Calculated properties

| formula | space group | system | measured | method | remark | result |
|---|---|---|---|---|---|---|
| Fe2CuAl | I4/mmm | - | - | r2SCAN + spin-orbit coupling | - | MAE/V 0.33 MJ/m³; magnetocrystalline anisotropy energy 0.050 meV per magnetic atom; μ₀H_K 0.68 T; magnetic hardness parameter √(K/(μ₀M_s²)) 0.53; theoretical limit of the magnetic energy product (BH)_max 292 kJ/m³ |
| Mn3Al5 intermetallic | #139 | - | - | r2SCAN + spin-orbit coupling | - | MAE/V 0.14 MJ/m³; magnetocrystalline anisotropy energy 0.033 meV per magnetic atom; μ₀H_K 1.2 T; magnetic hardness parameter √(K/(μ₀M_s²)) 1.45; theoretical limit of the magnetic energy product (BH)_max 16 kJ/m³ |
| Cu8SiSe6 | #31 | P_Si defect | - | DD-RSH-CAM | By its imaginary polar vibration the perfect crystal would distort at 0 K, and these numbers are for the undistorted form | (0/+) charge transition level above the VBM 1.42 eV; donor ionization energy (0/+) 0.16 eV |
| C30H24Cl6N4O8Zn2 | #2 | - | - | r2SCAN+rVV10 shifted to the HSE06 gap | - | direct absorption onset at α = 10 μm⁻¹ 3.04 eV |
| Ni2Ge(100) [Pnma]/BiVO4(010) [C2/c] | - | - | - | r2SCAN+rVV10 with HSE06 band edges | this method failed a lab check: a barrier's change between two metals on one substrate | electron Schottky barrier 0.23 eV |
| HgAsS2Br | #11 | - | - | r2SCAN+rVV10 shifted to the HSE06 gap | - | RI at 589 nm 2.71 |
| Au2PdGa intermetallic | #123 | Au-197 Mossbauer data | - | r2SCAN | - | quadrupolar splitting for Au -1.62 mm/s; electric field gradient (EFG) V_zz at gold nuclei -15.3 ×10²¹ V/m²; Au-site field-gradient asymmetry parameter 0.05 |
| Ba3YIr2O9 | P-3m1 | - | - | r2SCAN | - | D_sw 332 meV Å²; micromagnetic exchange constant 1.9 pJ/m |
| Cu2InAlSe3S | #1 | - | - | r2SCAN | - | r.m.s. amplitude of vibration of sulfur parallel to the a axis at 298 K 0.097 Å; root-mean-square displacement of sulfur atoms along b at 298 K 0.100 Å; rms thermal displacement of S atoms parallel to c at 298 K 0.094 Å |
| potassium manganese sulfide (K6MnS4) | #186 | - | - | r2SCAN + spin-orbit coupling | - | Mn orbital magnetic moment (spin quantization axis along c) 0.006 μB; Mn orbital moment for magnetization along the a axis 0.005 μB |
| barium gallium niobium oxide (Ba2GaNbO6) | #225 | Nb_Ga defect | - | r2SCAN with HSE06 band edges | further charges may be stable | zero-phonon line energy E_ZPL for capture of a hole by the defect with charge +1 3.87 eV; E_rel (h⁺ capture at q = +1) 0.74 eV; mean phonon energy ħω for hole capture at q = +1 89 meV; Huang–Rhys factor S (lower bound, hole capture, q = +1) 8.3; ΔE_b (classical, nonradiative hole capture, q = +1) 3.31 eV; peak emission energy E_em for hole capture at charge +1 (if radiative) 3.13 eV |
| Ca5Si2P | #140 | - | - | r2SCAN | - | Si 3p PDOS per atom integrated over occupied states 4.1; occupied Si 3p band centre relative to the VBM -1.81 eV; P 3p PDOS per atom integrated over occupied states 4.9; occupied P 3p band centre relative to the VBM -2.47 eV |
| Ba2LaMg intermetallic | #99 | - | - | r2SCAN | - | electric field gradient (EFG) V_zz at lanthanum nuclei 9.34 ×10²¹ V/m²; La-site field-gradient asymmetry parameter 0.00; absolute value of eQV_zz/h at the lanthanum nucleus 46.5 MHz; highest NQR transition frequency for La 9.97 MHz; electric field gradient (EFG) V_zz at magnesium nuclei -0.07 ×10²¹ V/m²; Mg-site field-gradient asymmetry parameter 0.00 |
| Cu2HgSiSe3S | #8 | - | - | r2SCAN | - | one-dimensional rms displacement of Cu atoms at 0 K 0.055 Å; one-dimensional rms displacement of Hg atoms at 0 K 0.044 Å; one-dimensional rms displacement of Si atoms at 0 K 0.048 Å; one-dimensional rms displacement of Se atoms at 0 K 0.043 Å; one-dimensional rms displacement of S atoms at 0 K 0.051 Å |
| Co2NiIr3 intermetallic | #65 | - | - | r2SCAN + spin-orbit coupling | - | Ni orbital magnetic moment (spin quantization axis along c) 0.012 μB |
| ZnV2O6 | Pbcn | Al on Zn's site, in the growth that favours it most | - | r2SCAN with HSE06 band edges | further charges may be stable | defect formation energy ΔH_D,q (q = 0, E_F = E_V) 0.98 eV |
| GaAs(100) [F-43m] grown on CuBr(100) [F-43m], lattice match 2 | - | - | the interface of GaAs with CuBr: valence band offset 0.85 eV (GaAs's edge is the higher, photoemission) | r2SCAN+rVV10 with HSE06 band edges | not checked against measurements | valence-band edge of GaAs above that of CuBr 0.09 eV |
| Y3Mg3RhIrCu | #174 | - | - | r2SCAN | - | position of the lowest plasmon resonance 12.44 eV; energy width ΔE of the hyperbolic window 0.00 eV |
| A15 Nb3Sn | #223 | - | a = 5.3 Å (cubic, 300 K, X-ray diffraction) | MS2 | - | lattice parameter a 5.277 Å |
| CdZnGe2P4 | #82 | - | - | r2SCAN | - | hole polaron effective mass 0.46 m_0 |
| Sc2Pt2Bi | P4/mbm | - | - | r2SCAN | - | electric field gradient (EFG) V_zz at platinum nuclei -17.9 ×10²¹ V/m²; Pt-site field-gradient asymmetry parameter 0.39 |
| W3MoSe2S6 | #187 | - | - | r2SCAN+rVV10 shifted to the HSE06 gap | - | direct absorption onset at α = 10 μm⁻¹ 2.37 eV; 589 nm absorption coefficient due to k-conserving transitions 5.7 per μm; ideal solar cell efficiency for a 0.5 μm thick absorber with direct absorption only 11.6 % |
| MoPd2Au intermetallic | #166 | - | - | r2SCAN | - | electric field gradient (EFG) V_zz at gold nuclei 13.3 ×10²¹ V/m²; Au-site field-gradient asymmetry parameter 0.00; absolute value of eQV_zz/h at the gold nucleus 175 MHz; highest NQR transition frequency for Au 87.7 MHz |
| IrPd2Sn4 | R-3m | - | - | r2SCAN | - | electric field gradient (EFG) V_zz at iridium nuclei -18.9 ×10²¹ V/m²; Ir-site field-gradient asymmetry parameter 0.00; absolute value of eQV_zz/h at the iridium nucleus 372 MHz; highest NQR transition frequency for Ir 186 MHz |
| αII-VO(PO4) | - | Cl_O defect, 2c site (0.25, 0.25, 0.75), most favorable growth conditions for this defect | - | r2SCAN+rVV10 with HSE06 band edges | further charges may be stable | defect formation energy ΔH_D,q (q = +1, E_F = E_V) -0.43 eV; defect formation energy ΔH_D,q (q = 0, E_F = E_V) 1.17 eV |
| C8H7CuO2S | #7 | free carriers (electrons) | - | HSE06 + spin-orbit coupling | - | peak thermoelectric power factor per relaxation time at room temperature 3.4 ×10¹⁰ W/(m K² s); peak thermoelectric power factor per relaxation time at 600 K 7.8 ×10¹⁰ W/(m K² s); peak thermoelectric power factor per relaxation time at 900 K 11 ×10¹⁰ W/(m K² s) |
| rhombohedral LaOF | - | vanadium-on-La substitution, Δμ at the growth limit of lowest defect ΔH_f | - | r2SCAN with HSE06 band edges | - | defect formation energy ΔH_D,q (q = -4, E_F = E_V) 22.60 eV |
| BaCuScTe2Se | #63 | v_Se defect | - | HSE06 | further charges may be stable | (0/2+) charge transition level above the VBM 0.58 eV; (0/2+) charge transition level below the CBM 0.43 eV |
| La6CP2 | #14 | - | - | r2SCAN+rVV10 | - | distance to the convex hull 38 meV atom⁻¹; atomization energy per atom 5.31 eV atom⁻¹; total density of states (TDOS) at E_F 0.56 per eV per atom; band-structure Sommerfeld coefficient γ_band 11.88 mJ/(mol K²); mass density 5.99 g cm⁻³ |
| lanthanum vanadium oxide (LaVO3) | #74 | - | LaVO3 (Pnma): Curie-Weiss temperature -665 K | r2SCAN | - | Θ_CW 66 K |
| Sb4Se3 | R-3m | electrons | - | HSE06 + spin-orbit coupling | - | S (900 K, doping 1e+20 cm⁻³) -2 μV/K |
| AgTeO2(NO3) | #60 | - | - | GW (G0W0 from r2SCAN) | - | theoretical lowest direct bandgap 4.47 eV; theoretical E_g (with SOC) 4.39 eV; theoretical spin-orbit-corrected direct band-gap energy 4.39 eV |